DFT results

[DFT-LDA] NaAlPb2O6 [R3], neutral Al-on-Pb antisite (Al_{Pb}) (site 2 of 2), vs. pure elements, 40 atoms/cell (remark: doubtful: it includes the strain energy of another functional's geometry): defect formation energy = -2.78 eV
[DFT-LDA] HfTiMoPd [P4mm], neutral Hf-on-Pd antisite (Hf_{Pd}), vs. pure elements, 32 atoms/cell (remark: doubtful: it includes the strain energy of another functional's geometry): defect formation energy = 1.73 eV
[DFT (PBEsol)] Ag5Cu3 [Cm], neutral vacancy on the Ag sublattice (V_{Ag}) (site 2 of 4), 32-atom simulation cell, Cu-rich chemical potentials: defect formation energy = 1.17 eV
[hybrid DFT (HSE06)] Sc3AlO [Pm-3m], neutral B interstitial (B_{i}), vs. pure elements, 40 atoms/cell (remark: doubtful: it includes the strain energy of another functional's geometry): defect formation energy = 0.26 eV
[DFT-LDA] RhCuZn6 [Pmm2], neutral vacancy on the Cu sublattice (V_{Cu}), vs. pure elements, 32 atoms/cell (remark: doubtful: it includes the strain energy of another functional's geometry): defect formation energy = 1.29 eV
[DFT (r2SCAN)] In2Al2PAs3 [Amm2], neutral Al-on-P antisite (Al_{P}), vs. pure elements, 32 atoms/cell: defect formation energy = 3.27 eV
[hybrid DFT (HSE06)] In3Ga4P5As2 [Cm], neutral P-on-In antisite (P_{In}) (site 3 of 3), vs. pure elements, 42 atoms/cell (remark: doubtful: it includes the strain energy of another functional's geometry): defect formation energy = 2.08 eV
[vdW-DF] Hf4MoC5 [R-3m], neutral C self-interstitial (C_{i}), vs. pure elements, 30 atoms/cell (remark: doubtful: it includes the strain energy of another functional's geometry): defect formation energy = 4.89 eV